Calculated properties

HBr on F-functionalized α-cristobalite SiO2(101) (4.9 F per nm²), coverage 0.61 × 10¹⁴ cm⁻², molecular state; r²SCAN+rVV10; deformation energy of the surface 0.01 eV; deformation energy of the adsorbate 0.00 eV; interaction energy of the deformed adsorbate and surface -0.25 eV; nonlocal dispersion term of the adsorption energy -0.12 eV; zero-point energy change on adsorption 0.02 eV; highest harmonic wavenumber of the adsorbate 2614 cm-1